DFT results

At the r2SCAN+rVV10 level, the (101) surface of strontium praseodymium copper selenide SrPrCuSe₃ (Pnma) (remark: 4f levels left out) shows an ionization energy of 4.90 eV. According to r2SCAN+rVV10, the (001) surface of RbGe₃As₃ (Pnma) has an ionization energy of 2.85 eV. According to r2SCAN+rVV10, the (100) surface of SnGeS₃ (P2₁/c) has an ionization energy of 5.65 eV. According to r2SCAN meta-GGA, the (0001) surface of takedaite (calcium orthoborate) has an ionization energy of 5.46 eV. At the r2SCAN+rVV10 level, the (001) surface of barium tungsten oxide Ba₂WO₅ (Pnma) shows an ionization energy of 3.98 eV. At the r2SCAN+rVV10 level, the (111) surface of sodium magnesium bromide Na₂MgBr₄ (Pbam) shows an ionization energy of 6.79 eV. At the r2SCAN meta-GGA level, the (110) surface of potassium cuprate(III) (Cmcm) shows an ionization energy of 3.80 eV. According to r2SCAN+rVV10, the (100) surface of cesium palladium bromide Cs₃PdBr₅ (P4/mbm) has an ionization energy of 5.35 eV. At the r2SCAN+U level, the (100) surface of spinel ZnGa2O4 (Fd-3m) shows an ionization energy of 6.34 eV. At the r2SCAN meta-GGA level, the (311) surface of Ba₂MgSeO₆ (Fm3̄m) shows an ionization energy of 3.52 eV. At the r2SCAN meta-GGA level, the (101) surface of Cd2Si2As3P (C2) shows an ionization energy of 5.39 eV. At the r2SCAN meta-GGA level, the (33-2) surface of SrHg12Cd11O24 (C2/m) shows an ionization energy of 5.25 eV. According to r2SCAN meta-GGA, the (011̄2) surface of strontium calcium magnesium oxide Sr₈Ca₁₈MgO₂₇ (R3̄m) has an ionization energy of 3.93 eV. At the r2SCAN+rVV10 level, the (010) surface of scandium indium selenide ScInSe₃ (Cmc2₁) shows an ionization energy of 6.51 eV. According to r2SCAN+U, the (110) surface of Ni₅ZrO₄(BO₃)₂ (Pnma) has an ionization energy of 5.48 eV. According to r2SCAN+rVV10, the (001) surface of Te₃SeO₈ (P1̄) has an ionization energy of 6.37 eV.